Computed values

| Formula | Case | Functional | Remark | Calculated change in the band gap (undoped host with as many holes in jellium) [eV] | Optical effective mass (undoped host with as many holes in jellium) [m_e] | Unscreened plasma energy (undoped host with as many holes in jellium) [eV] |
|---|---|---|---|---|---|---|
| heavily B-doped Si₃Ge (P-4m2) with 3.12% substitution on the Ge sublattice (3.8×10²⁰ cm⁻³) | ordered alloy, periodic array of neutral dopants, at the undoped r2SCAN lattice, no spin-orbit coupling | HSE06 on r2SCAN geometries | this method missed its lab check | -0.011 | 0.328 | 1.26 |